DFT results

With r2SCAN, we obtain for the (101) surface of NiPdGe (Pnma) (no spin) an E_vac − E_F of 4.71 eV.
Calculations on orthorhombic NbScB3 (151) (Cmcm, orthorhombic) with r2SCAN yield an E_vac − E_F of 3.67 eV.
Calculations on orthorhombic GeTe3 (010) (Pmm2, orthorhombic) with r2SCAN+rVV10 yield an E_vac − E_F of 4.42 eV.
With r2SCAN+rVV10, we obtain for orthorhombic AlZr3N (010) (Cmcm, orthorhombic) an E_vac − E_F of 3.89 eV.